Computed values

At the r²SCAN level, a Zn atom (bonded to 5 O; 3.11 Å from the defect) at interstitial H (charge -1; as a hydroxyl; nearest metals In at 2.6 Å, In at 2.7 Å, In at 2.8 Å, In at 2.9 Å and In at 2.9 Å) in amorphous indium zinc oxide with an atomic In:Zn ratio of 5:1 (remark: such values missed their lab check; a learned potential made the glass; it may ionize in a larger cell; metals trap two of the electrons, and in HSE06 such forms are almost never as stable as charge +1; includes a lasting rearrangement of the glass) shows a quadrupole coupling C_Q of ⁶⁷Zn of 29.3 MHz and a field-gradient asymmetry η of 0.43.
According to HSE06 on r²SCAN geometries, a Zn atom (bonded to 4 O; 3.97 Å from the defect) at an O vacancy (charge 0; the missing O was bonded to 1 Ga and 2 Zn; nearest metals Zn at 1.7 Å, Ga at 1.9 Å, Zn at 2.5 Å, Zn at 3.3 Å and Ga at 3.8 Å) in InGaZnO4 in a low-density amorphous state at 5.53 g/cm³ (remark: such values missed their lab check; a learned potential made the glass; it may ionize in a larger cell) has a quadrupole coupling C_Q of ⁶⁷Zn of -22.1 MHz.
At the LAK on r²SCAN geometries level, a Zn atom (bonded to 4 O; 3.46 Å from the defect) at interstitial H (charge -1; as a hydroxyl; nearest metals Zn at 2.4 Å, In at 2.5 Å, In at 2.6 Å, In at 2.9 Å and In at 3.1 Å) in a-InGaZnO (In:Ga:Zn = 5:1:3) (remark: such values missed their lab check; a learned potential made the glass; it may ionize in a larger cell; metals trap two of the electrons, and in HSE06 such forms are almost never as stable as charge +1; includes a lasting rearrangement of the glass) shows a quadrupole coupling C_Q of ⁶⁷Zn of -15.8 MHz.
According to r²SCAN, a Zn atom (bonded to 4 O at 1.92 to 2.00 Å) in a-InGaZnO (In:Ga:Zn = 3:1:2) (defect-free, melt-quenched sample 4) (remark: such values missed their lab check; a learned potential made the glass) has a quadrupole coupling C_Q of ⁶⁷Zn of 12.9 MHz and a field-gradient asymmetry η of 0.14.
According to LAK on r²SCAN geometries, a Zn atom (bonded to 4 O at 1.92 to 2.01 Å) in amorphous Ga-Zn oxide (Ga:Zn = 2:1) (defect-free, quenched sample 2) (remark: such values missed their lab check; a learned potential made the glass) has a quadrupole coupling C_Q of ⁶⁷Zn of 10.3 MHz.
According to r²SCAN, a Zn atom (bonded to 4 O at 1.94 to 1.99 Å) in amorphous indium zinc oxide with an atomic In:Zn ratio of 1:3 (defect-free, melt-quenched sample 3) (remark: such values missed their lab check; a learned potential made the glass; the sign means little, as η is near 1) has a quadrupole coupling C_Q of ⁶⁷Zn of 13.9 MHz and a field-gradient asymmetry η of 0.91.
According to LAK on r²SCAN geometries, a Zn atom (bonded to 4 O; 3.96 Å from the defect) at interstitial H (charge +1; as a hydroxyl; nearest metals In at 2.6 Å, Ga at 2.6 Å, In at 2.6 Å, Ga at 2.6 Å and In at 2.9 Å) in a-InGaZnO (In:Ga:Zn = 2:1:1) (remark: such values missed their lab check; a learned potential made the glass; includes a lasting rearrangement of the glass) has a quadrupole coupling C_Q of ⁶⁷Zn of 29.4 MHz.
According to r²SCAN with semicore states, a Zn atom (bonded to 5 O at 1.95 to 2.23 Å) in amorphous In-Ga-Zn oxide (In:Ga:Zn = 1:3:6) (defect-free, quenched sample 2) (remark: such values missed their lab check; a learned potential made the glass) has a quadrupole coupling C_Q of ⁶⁷Zn of 15.5 MHz.
At the LAK on r²SCAN geometries level, a Zn atom (bonded to 4 O; 3.07 Å from the defect) at interstitial H (charge -1; as H on metal; nearest metals Ga at 1.5 Å, In at 2.3 Å, Zn at 2.5 Å, Zn at 2.5 Å and Zn at 3.1 Å) in a-InGaZnO (In:Ga:Zn = 1:1:4) (remark: such values missed their lab check; a learned potential made the glass; usually not the lowest form at this charge; includes a lasting rearrangement of the glass) shows a quadrupole coupling C_Q of ⁶⁷Zn of -24.1 MHz.
According to LAK on r²SCAN geometries, a Zn atom (bonded to 5 O at 2.03 to 2.09 Å) in amorphous Ga-Zn oxide (Ga:Zn = 1:5) (defect-free, quenched sample 2) (remark: such values missed their lab check; a learned potential made the glass; the sign means little, as η is near 1) has a quadrupole coupling C_Q of ⁶⁷Zn of 10.9 MHz.
According to HSE06 on r²SCAN geometries, a Zn atom (bonded to 3 O; to 4 O without the defect; 2.40 Å from the defect) at interstitial H (charge -1; as a hydroxyl; nearest metals Zn at 2.4 Å, Zn at 2.5 Å, Zn at 2.5 Å, Zn at 2.6 Å and Zn at 2.7 Å) in amorphous indium zinc oxide with an atomic In:Zn ratio of 1:5 (remark: such values missed their lab check; a learned potential made the glass; metals trap two of the electrons, and in HSE06 such forms are almost never as stable as charge +1; includes a lasting rearrangement of the glass) has a quadrupole coupling C_Q of ⁶⁷Zn of 9.9 MHz.
At the r²SCAN level, a Zn atom (bonded to 4 O at 1.90 to 2.10 Å) in amorphous In-Ga-Zn oxide (In:Ga:Zn = 1:1:2) (defect-free, quenched sample 1) (remark: such values missed their lab check; a learned potential made the glass) shows a quadrupole coupling C_Q of ⁶⁷Zn of 21.9 MHz and a field-gradient asymmetry η of 0.66.
At the HSE06 on r²SCAN geometries level, a Zn atom (bonded to 4 O; 3.27 Å from the defect) at interstitial H (charge -1; as H on metal; nearest metals Zn at 1.6 Å, Zn at 1.7 Å, Ga at 2.8 Å, Zn at 3.3 Å and Ga at 3.3 Å) in a-InGaZnO (In:Ga:Zn = 2:1:2) (remark: such values missed their lab check; a learned potential made the glass; usually not the lowest form at this charge) shows a quadrupole coupling C_Q of ⁶⁷Zn of 26.0 MHz.
At the HSE06 on r²SCAN geometries level, a Zn atom (neighbours O at 1.90, 1.90, 2.04 and 2.22 Å; nearest metal Zn at 2.88 Å; 2.04 Å from the defect) at an O vacancy (charge +2; the missing O was bonded to 1 In and 3 Zn; nearest metals Zn at 2.0 Å, In at 2.3 Å, Zn at 2.4 Å, Zn at 2.5 Å and In at 3.6 Å) in a-InGaZnO (In:Ga:Zn = 5:1:6) (remark: such values missed their lab check; a learned potential made the glass) shows a quadrupole coupling C_Q of ⁶⁷Zn of 52.0 MHz and a field-gradient asymmetry η of 0.48.
At the LAK on r²SCAN geometries level, a Zn atom (neighbours O at 1.89 and 1.97 Å; H at 1.59 Å; nearest metal Ga at 3.01 Å; 1.59 Å from the defect) at interstitial H (charge -1; as H on metal; nearest metals Zn at 1.6 Å, In at 2.3 Å, In at 2.6 Å, Ga at 3.4 Å and In at 3.6 Å) in a-InGaZnO (In:Ga:Zn = 2:2:1) (remark: such values missed their lab check; a learned potential made the glass; usually not the lowest form at this charge) shows a quadrupole coupling C_Q of ⁶⁷Zn of 54.8 MHz and a field-gradient asymmetry η of 0.24.
At the HSE06 on r²SCAN geometries level, a Zn atom (bonded to 4 O; 3.91 Å from the defect) at interstitial H (charge -1; as a hydroxyl; nearest metals Zn at 2.3 Å, Zn at 2.4 Å, Zn at 2.5 Å, In at 2.8 Å and Zn at 3.0 Å) in amorphous In-Zn oxide (In:Zn = 1:2) (remark: such values missed their lab check; a learned potential made the glass; metals trap two of the electrons, and in HSE06 such forms are almost never as stable as charge +1) shows a quadrupole coupling C_Q of ⁶⁷Zn of 23.7 MHz.